manganese tungsten oxide [P2/c, monoclinic] by rev-vdW-DF2 => C33 268 GPa, C44 68.4 GPa, C66 44.2 GPa